Calculated properties

amorphous LaAlO3, reaction La-O + HF → La-F + H-O of one molecule with one La-O bond, at one 2.59 Å bond picked as typical, with the attacked La bonded to 7 O, and the leaving O to 1 Al and 3 La at angles of 92°, 99° and 102° to the bond, before the molecule comes | r2SCAN+rVV10 (remark: a learned potential made the glass) | Bader charge on La at the site of attack 2.17 e | atoms-in-molecules (AIM) net charge of the leaving oxygen -1.50 e